Computed values

When the gas-phase ion-pair formation e⁻ + WF5(NHtBu) → WF4(NHtBu)⁺ + F⁻ + e⁻ is calculated with B2GP-PLYP-D3(BJ)//ωB97X-D3(BJ) (remark: not checked against measurements), the thermochemical threshold energy at 0 K is 8.80 eV.
We ran CCSD(T)//ωB97X-D3(BJ) on the gas-phase electron–AlCl2(AsH3) collision process yielding the AlCl(AsH3)⁺ fragment ion, a neutral Cl atom and 2 free electrons (remark: not checked against measurements) and found that its thermochemical threshold energy at 0 K is 11.02 eV.
When F⁻ production by DEA to gas-phase SF5 with SF4 as the neutral fragment is calculated with ωB97M-V//ωB97X-D3(BJ) (remark: not checked against measurements), the thermochemical threshold energy at 0 K is -1.74 eV.
We ran B2GP-PLYP-D3(BJ)//ωB97X-D3(BJ) on the reaction SiF3(SH)(g) + e⁻ → SiF3(g) + SH⁺(g) + 2e⁻ (remark: not checked against measurements) and found that its thermochemical threshold energy at 0 K is 14.34 eV.